Simulation summary

| compound | symmetry | case | method | remark | result |
|---|---|---|---|---|---|
| zinc monoxide | - | C atom occupying an O lattice site (CO), net spin 0 μB at charge +6 and 1 μB at charge +5, in a metastable form at charge +6 | hybrid DFT (HSE06) | one charge is never the lowest (negative U); an unsure charge correction; one vibration describes it poorly; such barriers missed their lab check, and real ones can be far lower | classical barrier to hole trapping by the defect in charge state +5, from configuration-coordinate curves 0.11 eV |
| cubic yttrium sesquioxide | Ia-3, No. 206 | Ni atom occupying an Y lattice site (NiY), on the Y site with 6 O neighbours at a mean 2.28 Å, net spin 1 μB at charge 0 and 2 μB at charge -1 | DFT (r2SCAN) | the carrier changes its orbital on the way; such barriers missed their lab check, and real ones can be far lower | height of the crossing point above the initial-state minimum in the configuration coordinate diagram, electron capture at q = 0 0.98 eV; electron capture barrier from Marcus theory (initial charge state 0) 1.23 eV |